Calculated properties

revTPSS predicts that B20 manganese silicide in P2_13, no. 198 (under biaxial strain of -0.5% in the (001) plane) has a net spin moment of 0.50 μ_B/atom. In the lab, unstrained MnSi (P213) shows a saturation moment per atom of 0.2 μB (below Curie temperature).
PBE+U gives LiNiIrO4 in P1, no. 1 a net spin moment of 0.00 μ_B/atom.
SCAN predicts that HgMnTe2 in P-4m2, no. 115 (under biaxial strain of +1.5% in the (001) plane) has a net spin moment of 0.00 μ_B/atom.
LDA predicts that GeReS2Se2 in P3m1, no. 156 has a net spin moment of 0.10 μ_B/atom.
PBE+U gives Ni2As2VO8 in P2_1/c, no. 14 a net spin moment of 0.00 μ_B/atom.
PBE predicts that RbFeTe2 in C2/c, no. 15 (lattice fixed to that of KFeTe2) has a net spin moment of 0.00 μ_B/atom.
PBE gives Mn2AsCl in P4mm a net spin moment of 0.00 μ_B/atom.
LAK predicts that PrRu3B2 in P6/mmm, no. 191 has a net spin moment of 0.30 μ_B/atom.